Computed values

Sc2SiTe (space group R3m) by PET-MAD-S 1.6 (machine-learned potential) (remark: without LO-TO splitting) => highest Γ-point phonon frequency 323 cm^-1
ZnBiS2I (space group C2/m) by PET-OMat-S (machine-learned potential) (remark: without LO-TO splitting) => highest Γ-point phonon frequency 303 cm^-1